DFT results

DFT-r2SCAN predicts that a Ga atom (bonded to 4 O; 3.99 Å from the defect) at an O vacancy with one H 2.3 Å away (charge +1; as H on metal; the missing O was bonded to 1 In, 1 Ga and 2 Zn; the metals nearest to the vacant site are Ga at 2.0 Å, Zn at 2.2 Å, Zn at 2.4 Å, In at 3.0 Å and Ga at 3.1 Å) in amorphous InGaZnO4 (remark: such values missed their lab check; a learned potential made the glass) has a ⁷¹Ga quadrupolar coupling constant C_Q of -14.6 MHz and a quadrupolar asymmetry parameter η_Q of 0.75.
r2SCAN with semicore states predicts that a Ga atom (bonded to 4 O at 1.86 to 1.89 Å) in a-In–Ga–Zn–O with cation ratio In:Ga:Zn = 5:1:3 (pristine, quenched model 6) (remark: such values missed their lab check; a learned potential made the glass) has a ⁷¹Ga quadrupolar coupling constant C_Q of -9.9 MHz.
LAK on r2SCAN geometries gives a Ga atom (bonded to 4 O at 1.86 to 1.90 Å) in amorphous Ga-Zn-O with Ga:Zn = 1:1 (pristine, quenched model 8) (remark: such values missed their lab check; a learned potential made the glass) a ⁷¹Ga quadrupolar coupling constant C_Q of 13.6 MHz.
r2SCAN with semicore states predicts that a Ga atom (bonded to 5 O at 1.94 to 2.03 Å) in amorphous In-Ga-O with In:Ga = 1:1 (pristine, quenched model 8) (remark: such values missed their lab check; a learned potential made the glass) has a ⁷¹Ga quadrupolar coupling constant C_Q of 22.0 MHz.